According to DFT (PBE), a neutral Ga vacancy (site 2 of 2) in a sheet of InGaTe2 (36-atom cell) has a work function Φ of 5.22 eV. At the DFT (PBEsol) level, rhombohedral HfSi₂Ta(112̄0) surface [R3̄m] (3.7 Å thin film) shows a work function Φ of 4.34 eV. According to r2SCAN+SOC, orthorhombic ordered Hf₀.₅Ti₀.₅N(001) surface [Pmmn] (12.5 Å thin film) has a work function Φ of 3.69 eV. According to DFT (PBE), the (110) surface of TiNbSi4 [F222] (4.1 Å film) has a work function Φ of 3.88 eV. At the r2SCAN meta-GGA level, trigonal CrMo₃N₄(101̄0) surface [P3̄m1] (12.3 Å thin film) (remark: doubtful) shows a work function Φ of 4.81 eV. According to DFT (PBEsol), monoclinic Cr₂S₄Ti(001) surface [C2/m] (10.6 Å thin film) has a work function Φ of 4.78 eV. At the rev-vdW-DF2 level, hexagonal AuGeSc(112̄0) surface [P6₃mc] (6.5 Å thin film) (remark: doubtful: the cells may differ in a second way, such as a distortion that only some of them made, so their differences needn't come from the stated change) shows a work function Φ of 4.60 eV. According to DFT (PBE), hexagonal CoSe(112̄0) surface [P6₃/mmc] (3.5 Å thin film) has a work function Φ of 4.45 eV.